Simulation summary

PBEsol run on Ruddlesden-Popper Ba3Zr2O7, stress-free (remark: not checked against measurements) finished: energy relative to 2 perovskite BaZrO3 + 1 rock-salt BaO = -202.8 meV per formula unit